the tetragonal VNiGa<sub>2</sub> (110) surface in P4/mmm (3.8 Å thick) was studied in DFT-PBEsol, where its density of states within about 0.2 eV of the Fermi energy equals 0.792 states/eV per atom.

Au4CuGa in Cmmm was studied in vdW-DF3-opt2, where its density of states within about 0.2 eV of the Fermi energy equals 0.307 states/eV per atom.